First-principles data

Q: What does r2SCAN+rVV10 give for the (001) surface of La5SbTe4 in I4/mmm?
A: The surface energy γ is 0.6 J m-2.